Relaxed structures from a DFT study of the reaction O-SnCl3* + H2O → O-SnCl2(OH)* + HCl (co-reactant's ligand exchange; following O-H* + SnCl4 → O-SnCl3* + HCl; the grafted Sn is bonded to one O of the surface) on α-cristobalite SiO2(101) with 4.9 single silanols per nm²

They can include metastable forms, forms that only their symmetry keeps from distorting, and reference structures, such as a clean host or a free molecule. Many lattices were held, and may come from another functional. Learned potentials proposed many of the starting structures, and made any amorphous part.

A slab (3 Cl, 17 H, 65 O, 32 Si and 1 Sn atoms), relaxed in r2SCAN+rVV10 with the first 40 atoms held:
118
Lattice="12.8567 0 0 -2.0524 12.6918 0 0 0 25" pbc="T T F"
H 7.08 2.814 6
H 3.353 5.987 6
H -0.375 9.16 6
H 8.755 12.333 6
H 1.73 0.184 6.474
H 10.859 3.357 6.474
H 7.132 6.53 6.474
H 3.405 9.703 6.474
O 5.86 1.102 7.332
O 2.133 4.275 7.332
O 11.262 7.448 7.332
O 7.535 10.621 7.332
Si 6.589 2.542 7.355
Si 2.862 5.715 7.355
Si -0.866 8.888 7.355
Si 8.264 12.061 7.355
Si 2.254 0.295 7.843
O 9.267 0.518 7.774
Si 11.383 3.467 7.843
O 5.539 3.691 7.774
Si 7.656 6.64 7.843
O 1.812 6.864 7.774
Si 3.929 9.813 7.843
O 10.941 10.037 7.774
O 0 2.816 7.898
O 9.129 5.989 7.898
O 5.402 9.162 7.898
O 1.675 12.335 7.898
Si 5.232 0.017 8.345
O 2.383 1.84 8.29
Si 1.505 3.19 8.345
O 11.512 5.013 8.29
Si 10.634 6.363 8.345
O 7.785 8.186 8.29
Si 6.907 9.536 8.345
O 4.058 11.358 8.29
O 7.806 2.577 8.414
O 4.078 5.75 8.414
O 0.351 8.923 8.414
O 9.481 12.096 8.414
Si 1.653 8.068 8.846
Si 9.107 1.72 8.854
O 10.408 2.677 8.865
Si 5.378 4.889 8.851
O 6.677 5.85 8.866
O 2.956 9.022 8.868
Si 10.784 11.238 8.859
O -0.774 12.196 8.864
O 5.213 0.665 9.824
O 1.514 3.869 9.8
O 10.651 7.012 9.822
O 6.912 10.177 9.825
O 5.186 4.284 10.337
O 1.474 7.492 10.348
O 8.929 1.149 10.358
O 10.622 10.664 10.364
O 0.084 2.189 11.216
Si 0.836 3.623 11.236
O 9.158 5.386 11.239
Si 4.552 0.448 11.281
Si 9.966 6.791 11.262
O 5.448 8.568 11.3
Si 6.248 9.978 11.276
O 1.736 11.709 11.283
O 3.543 1.657 11.636
O -0.209 4.814 11.557
O 8.966 8.019 11.583
O 5.238 11.2 11.588
Si 9.42 1.393 11.886
Si 5.661 4.511 11.869
Si 1.915 7.682 11.887
Si 11.087 10.895 11.906
O 7.133 3.911 12.133
O 10.886 0.787 12.153
O 9.527 2.963 12.237
O 5.789 6.094 12.174
O 3.4 7.116 12.191
O -0.302 10.293 12.198
O 2.011 3.697 12.337
O 2.025 9.248 12.315
O -1.661 12.465 12.254
O 5.754 0.49 12.366
Si 12.439 1.162 12.378
Si 8.671 4.326 12.374
O 11.123 6.801 12.396
Si 4.965 7.455 12.376
O 7.42 10.012 12.389
Si 1.246 10.691 12.458
Si -0.425 5.91 12.734
Si 8.736 9.135 12.739
Si 5.024 12.344 12.715
O 8.366 0.611 12.844
Si 3.297 2.81 12.761
O 4.603 3.77 12.837
O 0.863 6.892 12.822
O 10.016 10.116 12.842
O -0.167 1.867 13.823
O 8.891 4.999 13.839
O 5.226 8.031 13.889
H 2.638 9.09 13.948
O 1.638 11.321 13.87
O -0.776 5.171 14.137
O 8.334 8.409 14.142
O 4.702 11.596 14.148
H 0.744 1.83 14.161
O 2.835 2.189 14.177
H 9.788 4.939 14.198
H 6.152 8.127 14.169
H -0.378 4.309 14.313
H 8.786 7.592 14.383
H 3.459 1.673 14.724
H 3.928 8.801 14.783
H 5.384 11.506 14.83
O 3.003 9.138 14.858
Sn 2.693 11.167 15.573
Cl 4.931 0.816 15.933
Cl 0.91 10.585 16.94
Cl 4.571 10.636 16.944

A slab (3 Cl, 17 H, 65 O, 32 Si and 1 Sn atoms), relaxed in r2SCAN+rVV10 with the first 40 atoms held:
118
Lattice="12.8567 0 0 -2.0524 12.6918 0 0 0 25" pbc="T T F"
H 7.08 2.814 6
H 3.353 5.987 6
H -0.375 9.16 6
H 8.755 12.333 6
H 1.73 0.184 6.474
H 10.859 3.357 6.474
H 7.132 6.53 6.474
H 3.405 9.703 6.474
O 5.86 1.102 7.332
O 2.133 4.275 7.332
O 11.262 7.448 7.332
O 7.535 10.621 7.332
Si 6.589 2.542 7.355
Si 2.862 5.715 7.355
Si -0.866 8.888 7.355
Si 8.264 12.061 7.355
Si 2.254 0.294 7.843
O 9.266 0.518 7.774
Si 11.383 3.467 7.843
O 5.539 3.691 7.774
Si 7.656 6.64 7.843
O 1.812 6.864 7.774
Si 3.929 9.813 7.843
O 10.942 10.037 7.774
O 0 2.816 7.898
O 9.129 5.989 7.898
O 5.402 9.162 7.898
O 1.675 12.335 7.898
Si 5.232 0.017 8.345
O 2.383 1.84 8.29
Si 1.505 3.19 8.345
O 11.512 5.013 8.29
Si 10.634 6.363 8.345
O 7.785 8.186 8.29
Si 6.907 9.536 8.345
O 4.058 11.358 8.29
O 7.806 2.577 8.414
O 4.078 5.75 8.414
O 0.351 8.923 8.414
O 9.48 12.096 8.414
Si 10.775 11.238 8.848
Si 9.108 1.719 8.851
O 10.409 2.675 8.866
Si 5.38 4.893 8.854
O 6.681 5.85 8.866
Si 1.651 8.066 8.856
O 2.955 9.021 8.868
O -0.772 12.187 8.869
O 5.258 0.65 9.831
O 1.538 3.814 9.833
O 10.665 7.004 9.824
O 6.924 10.182 9.825
O 8.93 1.132 10.347
O 10.512 10.662 10.33
O 5.2 4.321 10.355
O 1.462 7.494 10.356
O 0.131 2.102 11.246
O 9.244 5.301 11.225
O 5.517 8.466 11.22
O 1.796 11.638 11.227
Si 4.607 0.377 11.281
Si 0.889 3.536 11.281
Si 10.012 6.727 11.268
Si 6.287 9.89 11.273
O -0.148 4.725 11.628
O 8.977 7.912 11.627
O 3.587 1.569 11.651
O 5.246 11.067 11.662
Si 11.064 10.813 11.842
Si 9.438 1.332 11.873
Si 5.694 4.509 11.888
Si 1.946 7.67 11.894
O -0.32 10.162 11.921
O 10.905 0.708 12.109
O 7.17 3.9 12.118
O 3.43 7.077 12.11
O 9.55 2.892 12.264
O 5.801 6.068 12.298
O 2.042 9.228 12.32
Si 1.183 10.598 12.315
O -1.635 12.363 12.272
O 5.789 0.403 12.394
Si 12.456 1.06 12.377
O 2.049 3.56 12.409
Si 8.718 4.271 12.368
O 11.18 6.744 12.387
Si 4.973 7.451 12.371
O 7.454 9.92 12.389
Si 5.065 12.248 12.746
O 8.387 0.544 12.82
Si 3.377 2.714 12.785
O 4.656 3.705 12.831
Si -0.367 5.869 12.758
O 0.921 6.842 12.831
Si 8.765 9.049 12.763
O 10.05 10.028 12.826
O 1.298 11.357 13.733
O -0.193 1.732 13.847
O 8.937 4.952 13.832
O 5.174 8.179 13.818
H 0.693 1.649 14.228
O 3.056 2.059 14.234
H 9.844 4.918 14.17
O -0.739 5.172 14.183
H 6.068 8.13 14.187
O 8.397 8.366 14.193
O 4.8 11.612 14.24
H 4.869 10.651 14.337
H -0.313 4.334 14.394
H 8.836 7.539 14.423
H 3.663 1.399 14.602
H 3.507 12.278 15.092
Cl -0.449 9.144 15.389
Sn 1.138 10.842 15.607
O 2.7 12.623 15.568
H 5.04 0.174 16.458
Cl 2.928 9.663 16.505
Cl 0.029 12.334 16.987

A slab (2 Cl, 16 H, 65 O, 32 Si and 1 Sn atoms), relaxed in r2SCAN+rVV10 with the first 40 atoms held:
116
Lattice="12.8567 0 0 -2.0524 12.6918 0 0 0 25" pbc="T T F"
H 7.08 2.814 6
H 3.353 5.987 6
H -0.375 9.16 6
H 8.755 12.333 6
H 1.73 0.184 6.474
H 10.859 3.357 6.474
H 7.132 6.53 6.474
H 3.405 9.703 6.474
O 5.86 1.102 7.332
O 2.133 4.275 7.332
O 11.262 7.448 7.332
O 7.535 10.621 7.332
Si 6.589 2.542 7.355
Si 2.862 5.715 7.355
Si -0.866 8.888 7.355
Si 8.264 12.061 7.355
Si 2.254 0.295 7.843
O 9.267 0.518 7.774
Si 11.383 3.467 7.843
O 5.539 3.691 7.774
Si 7.656 6.64 7.843
O 1.812 6.864 7.774
Si 3.929 9.813 7.843
O 10.941 10.037 7.774
O 0 2.816 7.898
O 9.129 5.989 7.898
O 5.402 9.162 7.898
O 1.675 12.335 7.898
Si 5.232 0.017 8.345
O 2.383 1.84 8.29
Si 1.505 3.19 8.345
O 11.512 5.013 8.29
Si 10.634 6.363 8.345
O 7.785 8.186 8.29
Si 6.907 9.536 8.345
O 4.058 11.358 8.29
O 7.806 2.577 8.414
O 4.078 5.75 8.414
O 0.351 8.923 8.414
O 9.481 12.096 8.414
Si 10.775 11.237 8.849
Si 9.108 1.72 8.851
O 10.409 2.676 8.865
Si 5.38 4.893 8.851
O 6.681 5.85 8.865
Si 1.652 8.066 8.856
O 2.954 9.022 8.866
O -0.773 12.186 8.869
O 5.233 0.643 9.836
O 1.539 3.819 9.83
O 10.673 7.011 9.819
O 6.926 10.183 9.824
O 5.201 4.312 10.348
O 10.514 10.657 10.332
O 8.93 1.144 10.351
O 1.47 7.495 10.358
O 0.135 2.111 11.246
O 9.243 5.306 11.205
O 5.488 8.499 11.225
Si 4.593 0.404 11.298
Si 0.889 3.546 11.278
Si 10.009 6.733 11.256
Si 6.277 9.912 11.27
O 1.774 11.668 11.293
O -0.152 4.738 11.614
O 8.968 7.917 11.601
O 5.255 11.107 11.645
O 3.586 1.608 11.668
Si 11.056 10.811 11.848
Si 9.437 1.347 11.877
Si 5.697 4.524 11.877
Si 1.947 7.681 11.898
O -0.331 10.156 11.943
O 10.904 0.724 12.111
O 7.171 3.911 12.114
O 3.427 7.083 12.13
O 9.552 2.908 12.274
O 5.816 6.09 12.252
O 2.045 9.24 12.316
O -1.646 12.364 12.269
O 5.788 0.438 12.394
Si 12.458 1.068 12.376
O 2.042 3.585 12.41
Si 8.718 4.287 12.359
O 11.169 6.751 12.382
Si 4.974 7.462 12.369
O 7.445 9.925 12.389
Si 1.168 10.597 12.354
Si -0.374 5.878 12.746
Si 8.753 9.042 12.748
Si 5.057 12.272 12.746
O 8.386 0.563 12.827
Si 3.377 2.756 12.803
O 4.657 3.747 12.836
O 0.905 6.865 12.831
O 10.039 10.021 12.831
O -0.184 1.743 13.843
O 8.939 4.999 13.811
O 5.206 8.152 13.827
O 1.175 11.275 13.809
H 0.701 1.66 14.226
H 9.843 4.949 14.159
O -0.743 5.176 14.169
H 6.111 8.107 14.168
O 8.394 8.319 14.163
O 4.742 11.636 14.221
O 3.066 2.129 14.259
H 8.735 7.426 14.299
H -0.327 4.329 14.369
H 5.053 10.743 14.417
H 3.78 1.689 14.764
H 5.733 0.394 15.34
Sn 1.877 11.475 15.593
O 4.833 0.518 15.68
Cl 3.086 9.631 16.232
Cl 0.034 11.735 16.931

A slab (2 Cl, 16 H, 65 O, 32 Si and 1 Sn atoms), relaxed in r2SCAN+rVV10 with the first 40 atoms held:
116
Lattice="12.8567 0 0 -2.0524 12.6918 0 0 0 25" pbc="T T F"
H 7.08 2.814 6
H 3.353 5.987 6
H -0.375 9.16 6
H 8.755 12.333 6
H 1.73 0.184 6.474
H 10.859 3.357 6.474
H 7.132 6.53 6.474
H 3.405 9.703 6.474
O 5.86 1.102 7.332
O 2.133 4.275 7.332
O 11.262 7.448 7.332
O 7.535 10.621 7.332
Si 6.589 2.542 7.355
Si 2.862 5.715 7.355
Si -0.866 8.888 7.355
Si 8.264 12.061 7.355
Si 2.254 0.295 7.843
O 9.267 0.518 7.774
Si 11.383 3.467 7.843
O 5.539 3.691 7.774
Si 7.656 6.64 7.843
O 1.812 6.864 7.774
Si 3.929 9.813 7.843
O 10.941 10.037 7.774
O 0 2.816 7.898
O 9.129 5.989 7.898
O 5.402 9.162 7.898
O 1.675 12.335 7.898
Si 5.232 0.017 8.345
O 2.383 1.84 8.29
Si 1.505 3.19 8.345
O 11.512 5.013 8.29
Si 10.634 6.363 8.345
O 7.785 8.186 8.29
Si 6.907 9.536 8.345
O 4.058 11.358 8.29
O 7.806 2.577 8.414
O 4.078 5.75 8.414
O 0.351 8.923 8.414
O 9.481 12.096 8.414
Si 1.647 8.065 8.848
Si 9.105 1.718 8.856
O 10.408 2.673 8.867
Si 5.378 4.895 8.855
O 6.683 5.846 8.865
O 2.954 9.017 8.868
Si 10.782 11.239 8.851
O -0.773 12.196 8.864
O 5.237 0.654 9.833
O 1.535 3.834 9.819
O 10.637 6.995 9.831
O 6.972 10.167 9.824
O 1.413 7.486 10.337
O 10.603 10.66 10.346
O 8.91 1.138 10.357
O 5.174 4.35 10.364
O 0.066 2.155 11.208
O 5.527 8.447 11.182
O 1.75 11.66 11.232
Si 4.574 0.391 11.279
Si 0.853 3.571 11.252
O 9.241 5.309 11.281
Si 9.997 6.745 11.29
Si 6.308 9.864 11.255
O -0.165 4.776 11.585
O 8.971 7.94 11.65
O 5.256 11.062 11.563
O 3.581 1.596 11.675
Si 9.397 1.323 11.893
Si 5.66 4.543 11.899
Si 1.922 7.663 11.86
Si 11.09 10.872 11.877
O 3.399 7.033 12.025
O 10.876 0.727 12.123
O 7.128 3.915 12.105
O -0.302 10.236 12.116
O -1.636 12.44 12.246
O 9.476 2.878 12.308
O 5.769 6.097 12.337
Si 4.92 7.472 12.334
O 2.07 9.223 12.266
O 5.762 0.365 12.391
Si 12.424 1.116 12.358
O 2.009 3.582 12.38
Si 8.67 4.278 12.402
O 11.18 6.775 12.392
O 7.43 9.894 12.413
Si 1.246 10.612 12.372
Si 5.034 12.198 12.679
O 8.36 0.478 12.828
Si 3.338 2.76 12.786
O 4.617 3.745 12.844
Si -0.378 5.886 12.75
O 0.906 6.873 12.838
Si 8.79 9.082 12.797
O 10.027 10.119 12.823
O 5.112 8.299 13.717
O -0.213 1.821 13.812
O 1.524 11.3 13.803
O 8.814 4.943 13.875
H 5.108 10.474 14.134
O 4.685 11.353 14.086
H 0.672 1.735 14.195
O 2.969 2.145 14.24
H 9.709 5.069 14.217
O -0.707 5.15 14.162
H -0.408 4.239 14.27
O 8.693 8.447 14.277
H 8.134 7.673 14.397
H 4.422 8.422 14.398
H 3.663 1.733 14.772
Sn 2.708 11.22 15.342
O 3.595 9.465 15.586
Cl 5.407 0.703 15.889
H 3.158 9.02 16.325
Cl 1.179 10.875 17.08

A slab (2 Cl, 16 H, 65 O, 32 Si and 1 Sn atoms), relaxed in r2SCAN+rVV10 with the first 40 atoms held:
116
Lattice="12.8567 0 0 -2.0524 12.6918 0 0 0 25" pbc="T T F"
H 7.08 2.814 6
H 3.353 5.987 6
H -0.375 9.16 6
H 8.755 12.333 6
H 1.73 0.184 6.474
H 10.859 3.357 6.474
H 7.132 6.53 6.474
H 3.405 9.703 6.474
O 5.86 1.102 7.332
O 2.133 4.275 7.332
O 11.262 7.448 7.332
O 7.535 10.621 7.332
Si 6.589 2.542 7.355
Si 2.862 5.715 7.355
Si -0.866 8.888 7.355
Si 8.264 12.061 7.355
Si 2.254 0.295 7.843
O 9.267 0.518 7.774
Si 11.383 3.467 7.843
O 5.539 3.691 7.774
Si 7.656 6.64 7.843
O 1.812 6.864 7.774
Si 3.929 9.813 7.843
O 10.941 10.037 7.774
O 0 2.816 7.898
O 9.129 5.989 7.898
O 5.402 9.162 7.898
O 1.675 12.335 7.898
Si 5.232 0.017 8.345
O 2.383 1.84 8.29
Si 1.505 3.19 8.345
O 11.512 5.013 8.29
Si 10.634 6.363 8.345
O 7.785 8.186 8.29
Si 6.907 9.536 8.345
O 4.058 11.358 8.29
O 7.806 2.577 8.414
O 4.078 5.75 8.414
O 0.351 8.923 8.414
O 9.481 12.096 8.414
Si 5.381 4.895 8.85
Si 9.105 1.718 8.857
O 10.408 2.673 8.866
O 6.681 5.851 8.864
Si 1.651 8.065 8.852
O 2.954 9.022 8.866
Si 10.78 11.237 8.854
O -0.774 12.193 8.866
O 5.228 0.66 9.825
O 1.522 3.816 9.831
O 10.656 7.007 9.822
O 6.933 10.198 9.815
O 5.2 4.327 10.349
O 1.46 7.483 10.347
O 10.583 10.653 10.347
O 8.909 1.145 10.361
O 9.22 5.324 11.236
O 5.455 8.527 11.188
Si 6.253 9.935 11.247
Si 4.542 0.447 11.268
O 0.048 2.166 11.258
Si 0.843 3.58 11.273
Si 9.985 6.754 11.262
O 1.705 11.722 11.266
O 3.562 1.678 11.61
O -0.169 4.801 11.588
O 8.951 7.95 11.592
O 5.224 11.136 11.591
Si 9.382 1.344 11.901
Si 5.672 4.562 11.881
Si 1.934 7.704 11.881
Si 11.061 10.853 11.884
O 7.137 3.942 12.146
O 3.41 7.099 12.127
O -0.326 10.234 12.119
O 10.851 0.732 12.15
O 5.804 6.132 12.244
O 2.057 9.273 12.242
O 9.49 2.905 12.293
Si 4.954 7.498 12.346
O -1.681 12.42 12.259
O 5.727 0.459 12.378
Si 12.402 1.108 12.39
O 1.987 3.608 12.415
Si 8.687 4.303 12.386
O 11.145 6.791 12.39
O 7.405 9.948 12.381
Si 1.215 10.646 12.386
Si -0.391 5.922 12.739
Si 8.725 9.077 12.738
Si 4.981 12.277 12.706
O 8.323 0.542 12.844
Si 3.342 2.797 12.776
O 4.603 3.812 12.826
O 0.884 6.917 12.829
O 10 10.068 12.826
O 8.923 5.005 13.839
O 5.191 8.23 13.786
O 1.452 11.297 13.834
O -0.226 1.776 13.858
H 6.088 8.167 14.147
O 4.573 11.488 14.115
O 3.069 2.124 14.217
H 9.83 4.96 14.177
O -0.747 5.201 14.156
O 8.36 8.358 14.153
H 4.903 10.578 14.214
H 0.65 1.655 14.25
H 8.731 7.482 14.316
H -0.321 4.358 14.35
H 3.829 1.687 14.659
O 5.171 0.79 15.419
Sn 2.518 11.596 15.423
H 5.088 1.144 16.315
Cl 3.558 9.742 16.332
Cl 0.811 11.893 16.998

A slab (2 Cl, 16 H, 65 O, 32 Si and 1 Sn atoms), relaxed in r2SCAN+rVV10 with the first 40 atoms held:
116
Lattice="12.8567 0 0 -2.0524 12.6918 0 0 0 25" pbc="T T F"
H 7.08 2.814 6
H 3.353 5.987 6
H -0.375 9.16 6
H 8.755 12.333 6
H 1.73 0.184 6.474
H 10.859 3.357 6.474
H 7.132 6.53 6.474
H 3.405 9.703 6.474
O 5.86 1.102 7.332
O 2.133 4.275 7.332
O 11.262 7.448 7.332
O 7.535 10.621 7.332
Si 6.589 2.542 7.355
Si 2.862 5.715 7.355
Si -0.866 8.888 7.355
Si 8.264 12.061 7.355
Si 2.254 0.294 7.843
O 9.266 0.518 7.774
Si 11.383 3.467 7.843
O 5.539 3.691 7.774
Si 7.656 6.64 7.843
O 1.812 6.864 7.774
Si 3.929 9.813 7.843
O 10.942 10.037 7.774
O 0 2.816 7.898
O 9.129 5.989 7.898
O 5.402 9.162 7.898
O 1.675 12.335 7.898
Si 5.232 0.017 8.345
O 2.383 1.84 8.29
Si 1.505 3.19 8.345
O 11.512 5.013 8.29
Si 10.634 6.363 8.345
O 7.785 8.186 8.29
Si 6.907 9.536 8.345
O 4.058 11.358 8.29
O 7.806 2.577 8.414
O 4.078 5.75 8.414
O 0.351 8.923 8.414
O 9.48 12.096 8.414
Si 10.775 11.237 8.849
Si 9.108 1.72 8.852
O 10.409 2.676 8.866
Si 5.38 4.893 8.852
O 6.681 5.85 8.865
Si 1.652 8.066 8.856
O 2.954 9.023 8.867
O -0.773 12.187 8.87
O 5.237 0.647 9.834
O 1.536 3.819 9.831
O 10.672 7.011 9.82
O 6.925 10.185 9.823
O 5.202 4.309 10.347
O 10.516 10.656 10.331
O 8.933 1.139 10.35
O 1.474 7.495 10.358
O 9.242 5.311 11.211
O 5.496 8.501 11.231
Si 4.596 0.408 11.295
O 0.132 2.117 11.256
Si 0.889 3.551 11.281
Si 10.01 6.736 11.259
Si 6.281 9.915 11.272
O 1.78 11.672 11.29
O -0.147 4.746 11.619
O 8.973 7.924 11.605
O 3.587 1.61 11.665
O 5.257 11.108 11.651
Si 11.065 10.813 11.844
Si 9.443 1.344 11.876
Si 5.702 4.521 11.875
Si 1.955 7.684 11.896
O -0.322 10.157 11.935
O 10.908 0.718 12.113
O 7.175 3.905 12.112
O 3.434 7.083 12.131
O 5.822 6.088 12.246
O 9.558 2.906 12.263
O 2.056 9.244 12.31
Si 1.176 10.598 12.348
O -1.636 12.367 12.26
O 5.791 0.444 12.392
Si 12.461 1.066 12.381
O 2.046 3.59 12.409
Si 8.721 4.283 12.359
O 11.172 6.756 12.384
Si 4.981 7.459 12.372
O 7.454 9.936 12.386
Si -0.369 5.887 12.749
Si 8.76 9.052 12.749
Si 5.058 12.277 12.747
O 8.39 0.563 12.827
Si 3.38 2.759 12.801
O 4.662 3.747 12.835
O 0.911 6.873 12.832
O 10.05 10.025 12.832
O 8.941 4.981 13.817
O 5.214 8.139 13.834
O 1.181 11.274 13.805
O -0.185 1.724 13.855
H 0.7 1.645 14.237
H 9.845 4.932 14.163
O -0.739 5.198 14.178
H 6.122 8.101 14.168
O 8.393 8.342 14.168
O 4.735 11.65 14.226
O 3.071 2.13 14.257
H 8.768 7.468 14.336
H -0.282 4.383 14.416
H 5.081 10.778 14.448
H 3.791 1.699 14.763
H 5.739 0.411 15.321
Sn 1.867 11.513 15.589
O 4.842 0.547 15.664
Cl 3.069 9.69 16.297
Cl 0.005 11.825 16.889

A slab (2 Cl, 16 H, 65 O, 32 Si and 1 Sn atoms), relaxed in r2SCAN+rVV10 with the first 40 atoms held:
116
Lattice="12.8567 0 0 -2.0524 12.6918 0 0 0 25" pbc="T T F"
H 7.08 2.814 6
H 3.353 5.987 6
H -0.375 9.16 6
H 8.755 12.333 6
H 1.73 0.184 6.474
H 10.859 3.357 6.474
H 7.132 6.53 6.474
H 3.405 9.703 6.474
O 5.86 1.102 7.332
O 2.133 4.275 7.332
O 11.262 7.448 7.332
O 7.535 10.621 7.332
Si 6.589 2.542 7.355
Si 2.862 5.715 7.355
Si -0.866 8.888 7.355
Si 8.264 12.061 7.355
Si 2.254 0.295 7.843
O 9.267 0.518 7.774
Si 11.383 3.467 7.843
O 5.539 3.691 7.774
Si 7.656 6.64 7.843
O 1.812 6.864 7.774
Si 3.929 9.813 7.843
O 10.941 10.037 7.774
O 0 2.816 7.898
O 9.129 5.989 7.898
O 5.402 9.162 7.898
O 1.675 12.335 7.898
Si 5.232 0.017 8.345
O 2.383 1.84 8.29
Si 1.505 3.19 8.345
O 11.512 5.013 8.29
Si 10.634 6.363 8.345
O 7.785 8.186 8.29
Si 6.907 9.536 8.345
O 4.058 11.358 8.29
O 7.806 2.577 8.414
O 4.078 5.75 8.414
O 0.351 8.923 8.414
O 9.481 12.096 8.414
Si 9.11 1.722 8.848
Si 1.65 8.067 8.849
O 10.409 2.68 8.863
Si 5.379 4.891 8.851
O 6.679 5.851 8.865
O 2.955 9.019 8.87
Si 10.774 11.237 8.85
O -0.771 12.184 8.869
O 5.261 0.614 9.85
O 1.54 3.831 9.823
O 10.686 7.017 9.815
O 6.896 10.166 9.834
O 8.948 1.145 10.342
O 5.197 4.299 10.343
O 1.443 7.495 10.348
O 10.511 10.662 10.336
O 0.19 2.064 11.216
O 9.227 5.323 11.178
Si 10.017 6.734 11.249
Si 4.648 0.354 11.322
Si 0.902 3.517 11.268
O 5.506 8.516 11.326
Si 6.291 9.939 11.312
O 1.812 11.621 11.301
O -0.17 4.67 11.63
O 8.991 7.924 11.6
O 3.616 1.55 11.672
O 5.29 11.136 11.713
Si 11.066 10.798 11.849
Si 9.463 1.373 11.862
Si 5.711 4.491 11.868
Si 1.934 7.624 11.882
O -0.316 10.142 11.912
O 10.927 0.732 12.09
O 7.188 3.886 12.087
O 3.421 7.028 12.068
O 9.609 2.942 12.225
O 5.821 6.06 12.245
Si 8.73 4.289 12.33
Si 1.18 10.559 12.341
O -1.631 12.344 12.292
Si 12.479 1.057 12.363
O 2.075 3.57 12.381
O 11.181 6.72 12.374
Si 4.955 7.412 12.37
O 2.028 9.171 12.369
O 7.496 9.944 12.387
O 5.796 0.374 12.455
Si -0.383 5.824 12.749
O 8.401 0.651 12.819
Si 3.394 2.72 12.772
O 4.676 3.705 12.831
O 0.919 6.783 12.815
Si 8.776 9.036 12.76
O 10.079 9.995 12.849
Si 5.123 12.293 12.854
O -0.161 1.766 13.815
O 8.933 5.003 13.784
O 1.238 11.204 13.829
O 5.05 7.995 13.898
H 0.733 1.706 14.183
O 3.025 2.092 14.228
H 9.825 4.937 14.156
O -0.751 5.142 14.181
H 5.94 8.162 14.242
O 8.405 8.299 14.162
H 8.708 7.389 14.273
H -0.393 4.262 14.353
O 5.1 11.745 14.354
H 3.598 1.415 14.601
H 4.548 11.008 14.684
H 3.866 8.989 14.86
O 3.597 9.764 15.398
Sn 1.708 10.227 15.454
Cl 0.319 8.429 15.759
Cl 1.498 11.817 17.088
